First-principles data

Task: estimate the optB88-vdW result for Sn3PbSe2Te2 [I4/mmm] (-1.5% biaxial strain in the (001) plane).
Answer: volume per atom 30.8 Å3/atom

Q: What does SevenNet-0 (machine-learned potential) give for CoFe2O4 [Fd-3m, No. 227] (under biaxial strain of +1% in the (001) plane)?
A: The volume per atom is 11.3 Å3/atom.